DFT results

Task: estimate the r2SCAN on HSE06 geometries result for Sc on Al's site next to a vacancy of N in wurtzite AlN (P63mc) (charge -2, spin 1/2, about C1 symmetry, nucleus: Al with 4 N at 1.86 to 1.90 Å, 5.27 Å from the atom with the most spin).
Answer: ²⁷Al nuclear quadrupole coupling constant (NQCC) -2.65 MHz and site spin magnetisation (Voronoi-cell integration) 0.011 electrons

Task: estimate the DD-PBE0 on HSE06 geometries result for the Hf_Al–Si_Al pair in corundum (Al2O3) (charge -1, spin 1/2, about C3 symmetry, nucleus: Al with 6 O at 1.85 to 1.98 Å, 4.69 Å from the atom with the most spin, mean of 3 alike) (remark: this charge is never the stable one).
Answer: ²⁷Al nuclear quadrupole coupling constant (NQCC) 2.34 MHz and site spin magnetisation (Voronoi-cell integration) 0.002 electrons